Task: estimate the rev-vdW-DF2 result for *CHNH → *CH + *NH on the Al-terminated (10-11) facet of Ni2Al3.
Answer: C-N bond length in the transition state (breaking bond) 2.43 Å, rigid-slab imaginary frequency at the first-order saddle point, given as a positive number 389 cm⁻¹, transition-state net Bader charge of the adsorbate -2.77 e and ZPE(TS) − ZPE(reactant state) -0.11 eV